With r2SCAN, we obtain for Sm2O2S in P-3m1 a K/G of 1.88, a longitudinal sound velocity of 5.52 km/s, a sound velocity v_T (shear mode) of 3.08 km/s, an average sound velocity of 3.43 km/s, a Debye temperature θ_D of 391 K and a minimum lattice thermal conductivity of 0.95 W/m-K.